First-principles data

Al7BN8 [Cm], Sb on B's site, an ordered alloy by r2SCAN meta-GGA → nearest-neighbour Sb–N distance, charge state -2 2.14 Å, displacement of Sb from the lattice site in charge state -2 0.24 Å
gallium aluminum nitride (GaAl7N8) [Cm], antimony-for-gallium substitution (SbGa), ordered alloy by HSE06 hybrid DFT → nearest-neighbour Sb–N distance, charge state +2 1.96 Å, displacement of Sb from the lattice site in charge state +2 0.02 Å, nearest-neighbour Sb–N distance, charge state 0 2.05 Å, displacement of Sb from the lattice site in charge state 0 0.04 Å, nearest-neighbour Sb–N distance, charge state -1 2.10 Å, displacement of Sb from the lattice site in charge state -1 0.24 Å
α-GaN, antimony-for-gallium substitution (SbGa) by r2SCAN meta-GGA → nearest-neighbour Sb–N distance, charge state +1 2.08 Å, displacement of Sb from the lattice site in charge state +1 0.02 Å, nearest-neighbour Sb–N distance, charge state 0 2.10 Å, displacement of Sb from the lattice site in charge state 0 0.08 Å
sinoite (Si2ON2), antimony-for-silicon substitution (SbSi) by r2SCAN meta-GGA → nearest-neighbour Sb–N distance, charge state -3 2.14 Å, displacement of Sb from the lattice site in charge state -3 0.83 Å, nearest-neighbour Sb–N distance, charge state -4 2.40 Å, displacement of Sb from the lattice site in charge state -4 1.48 Å
Si2CN4 [Aea2], antimony-for-silicon substitution (SbSi) by DD-RSH-CAM (remark: this charge state isn't settled) → nearest-neighbour Sb–N distance, charge state -3 1.99 Å, displacement of Sb from the lattice site in charge state -3 0.86 Å
scandium aluminum nitride (ScAl7N8) [Cm], antimony-for-scandium substitution (SbSc), ordered alloy by DD-RSH-CAM → nearest-neighbour Sb–N distance, charge state +2 1.96 Å, displacement of Sb from the lattice site in charge state +2 0.03 Å, nearest-neighbour Sb–N distance, charge state 0 2.04 Å, displacement of Sb from the lattice site in charge state 0 0.08 Å, nearest-neighbour Sb–N distance, charge state -1 2.07 Å, displacement of Sb from the lattice site in charge state -1 0.24 Å
tantalum nitride (Ta3N5) [Cmcm], antimony-for-tantalum substitution (SbTa), occupying 8f with 6 N neighbours at an average 2.09 Å by DD-RSH-CAM → nearest-neighbour Sb–N distance, charge state 0 2.00 Å, displacement of Sb from the lattice site in charge state 0 0.05 Å